At the DFT (PBEsol) level, the (11-20) surface of Cr4AuGaC2 (P-6m2) (4.3 Å film) shows an E_surf of 2.58 J m⁻².
According to hybrid DFT (HSE06), NbCoNi3Ag (R3m) has a density of states N(E) averaged over approximately EF ± 0.4 eV of 0.438 states/eV per atom.
According to r2SCAN+SOC, Ni7As2Te (I4/mmm) has a density of states N(E) averaged over approximately EF ± 0.4 eV of 0.700 states/eV per atom.
According to DFT (PBEsol), the (110) surface of Ag7Cu3 intermetallic (P4mm, #99) (film thickness 4.0 Å) has an E_surf of 1.26 J m⁻².
According to DFT (PBEsol), the titanium copper silver fluoride TiCuAgF8 (P3m1, #156) (remark: doubtful) has an enthalpy of formation of -2.13 eV/atom.
At the DFT (r2SCAN) level, a neutral Sb vacancy (4-fold site) in MgLa2Ni4Sb3 (P-4m2) (30-atom cell) shows a density of states N(E) averaged over approximately EF ± 0.4 eV of 0.701 states/eV per atom.
According to DFT (r2SCAN), the lanthanum lutetium niobium oxide La2LuNbO7 (Ama2, #40) (remark: doubtful) has a CBM effective mass of 1.75 m_0.
At the DFT (r2SCAN) level, Zr replacing Ca (Zr(Ca)) in calcium tungstate (I4_1/a, #88) (Zr doping level: 25%) shows a c-axis length of 11.02 Å, a doped-site bond distance d_avg, averaged over the 8 nearest neighbours of 2.247 Å and a volume change per atom of -7.034 %.